[r2SCAN+U] monoclinic Ba2MnO3 in #15: maximum magnetic moment on an individual atom = 3.85 μB, magnetic polarization J = 0.00 T, lowest energy among non-FM spin configurations, referenced to FM = -91 meV per magnetic atom
[r2SCAN+rVV10] cubic Y2IrSn in #225, (331) facet: work function φ = 3.81 eV
[VASP (mBJ)] 0.65 µm layer of doped (1 × 10¹⁵/cm³) Ga4As3Sb: reverse breakdown voltage = 20.0 V, base-10 logarithm of the tunnel current density at breakdown = -8.42 A/cm², impact-ionization threshold energy of electrons Eth,e = 2.62 eV, electron drift velocity at breakdown = 0.416 10⁷ cm/s
[r²SCAN] cubic perovskite rubidium trifluorocadmate: E_form = -2.71 eV per atom